Computed values

## substitutional W at the Ti site 0.8 Å below the Si/Ti-terminated TiSi(210) surface, axes b < c < a
rev-vdW-DF2 results
vertical offset of W above the highest atoms of the clean substrate: -0.95 Å
off-site displacement of W: 0.11 Å
nearest-neighbor W–Si distance: 2.45 Å
nearest-neighbor W–Ti distance: 3.08 Å
Bader charge on W: 0.09 e
largest shift in a host atom's position: 0.09 Å